## ordered Mg₀.₅Zn₀.₅O [C2/m, no. 12]
DFT (PBEsol) results
shortest interatomic distance involving Zn: 2.119 Å